First-principles data

Calculations on WC (space group P-6m2) (WC-type structure, in biaxial tension in (11-20), equal strains in the plane, free along its normal) with DFT-r2SCAN (remark: not checked against measurements; in r2SCAN an instability sets in before the peak) yield an ideal biaxial strength (first peak of the true stress) of 69.0 GPa, an engineering biaxial strain at the peak stress of 14 % and a ratio of the ideal strength to the biaxial modulus of 0.075.